rev-vdW-DF2 run on reaction iPr-amd* → CH3CH(CH3)NCCH3* + CH3CH(CH3)N* on Al/Cu-terminated θ-CuAl2(101), iPr-amd: N,N'-diisopropylacetamidinate finished: C-N distance in the transition state (breaking bond) = 1.93 Å, magnitude of the transition state's imaginary frequency (rigid slab) = 312 cm-1, net Bader charge on the adsorbate in the transition state = -2.03 e, zero-point correction to the forward barrier = -0.09 eV
rev-vdW-DF2 run on CN* → C* + N* on the Al-terminated (10-11) surface of Ni2Al3 finished: C-N distance in the transition state (breaking bond) = 2.01 Å, magnitude of the transition state's imaginary frequency (rigid slab) = 392 cm-1, net Bader charge on the adsorbate in the transition state = -3.67 e, zero-point correction to the forward barrier = -0.06 eV
rev-vdW-DF2 run on the reaction HCN* → CH* + N* on Sc/Si-terminated ScSi(010) (axes c < a < b) finished: C-N distance in the transition state (breaking bond) = 2.06 Å, magnitude of the transition state's imaginary frequency (rigid slab) = 485 cm-1, net Bader charge on the adsorbate in the transition state = -2.72 e, zero-point correction to the forward barrier = -0.08 eV